First-principles data

* AuBiO₂ (P2₁/m), calculated at 300 K: r²SCAN+rVV10 cubic forces at classical thermal displacements percent of harmonic 17, four phonon percent of heat carrying phonons scattering 10, tunnelling percent of conductivity 4
* Al3AsTe3 (Cm), at 600 K: r²SCAN+rVV10 cubic forces at classical thermal displacements percent of harmonic 24, four phonon percent of heat carrying phonons scattering 21, tunnelling percent of conductivity 2
* Ti₂PbO₅ (Pmmn), calculated at 300 K: r2SCAN cubic forces at classical thermal displacements percent of harmonic 16, four phonon percent of heat carrying phonons scattering 16, tunnelling percent of conductivity 16
* Ru₂SbAs₃ (Pm), calculated at 300 K: r2SCAN cubic forces at classical thermal displacements percent of harmonic 13, four phonon percent of heat carrying phonons scattering 5, tunnelling percent of conductivity 0.00
* monoclinic InSe, calculated at 300 K: r²SCAN+rVV10 cubic forces at classical thermal displacements percent of harmonic 19, four phonon percent of heat carrying phonons scattering 11, tunnelling percent of conductivity 1
* ZrCrAgS₄ (Imma), calculated at 600 K: r2SCAN cubic forces at classical thermal displacements percent of harmonic 28, four phonon percent of heat carrying phonons scattering 20, tunnelling percent of conductivity 23
* SrSe2 (I4/mcm), at 600 K: r²SCAN+rVV10 cubic forces at classical thermal displacements percent of harmonic 28, four phonon percent of heat carrying phonons scattering 15, tunnelling percent of conductivity 12
* CdHgTe₂ (R3m), calculated at 300 K: r²SCAN+rVV10 cubic forces at classical thermal displacements percent of harmonic 26, four phonon percent of heat carrying phonons scattering 46, tunnelling percent of conductivity 7